Computed values

| formula | space group | functional | remark | result |
|---|---|---|---|---|
| K$_{4}$Na$_{2}$BiP | P$\bar{6}$m2, hexagonal | r²SCAN+rVV10 | - | mean Bader charge on potassium atoms 0.70 e; mean Bader charge on sodium atoms 0.75 e; mean Bader charge on bismuth atoms -2.12 e; mean Bader charge on phosphorus atoms -2.18 e |
| LuZn3P3 | P63/mmc | r²SCAN shifted to the HSE06 gap | - | n(0) 3.29; electronic part of the relative permittivity (ε$_{el}$) 10.8; index of refraction at 589 nm 3.87; long-wavelength birefringence 0.027; birefringence at 589 nm 0.031; direct absorption edge (α = 1 μm⁻¹) 2.24 eV |
| ErTmO$_{2}$(CN$_{2}$) | P3m1, trigonal | r2SCAN | - | electron band mass 0.69 m_0 |
| ordered Ba$_{3}$Sb$_{0.5}$P$_{1.5}$ | P2$_{1}$/m, monoclinic | r²SCAN+rVV10 | - | electron density-of-states effective mass 0.61 m_0; effective density of states for electrons at T = 300 K 1.2e+19 cm⁻³; energy separation to the next conduction band 0.15 eV; effective mass of holes 0.55 m_0; m$_{h}$* (DOS) 0.86 m_0; N$_{v}$ at 300 K 2e+19 cm⁻³ |
| gamma-PdCl2 | P21/c | r²SCAN+rVV10 shifted to the HSE06 gap | - | theoretical onset–gap separation (E$_{onset}$ − E$_{gap}$) 0.64 eV; direct absorption edge (α = 10 μm⁻¹) 3.07 eV; α at 589 nm (direct transitions only) 0.00 per μm; photovoltaic efficiency limit of a 0.5 μm film from direct optical transitions 6.9 % |
| TlY(SO$_{4}$)$_{2}$ | C2/m, monoclinic | r²SCAN shifted to the HSE06 gap + SOC | - | n(0) 1.64; electronic part of the relative permittivity (ε$_{el}$) 2.67; index of refraction at 589 nm 1.65; long-wavelength birefringence 0.024; birefringence at 589 nm 0.025; Abbe number 50 |
| CsK$_{2}$AgO | P4/mmm, tetragonal | r²SCAN+rVV10 | - | first-neighbor distance r(K–O) 2.64 Å; first-neighbor distance r(Cs–O) 2.90 Å; first-neighbor distance r(Cs–Ag) 3.73 Å |
| Ba2TbWO6 | C2/m | HSE06 | 4f levels left out | theoretical minimum direct band gap 0.95 eV |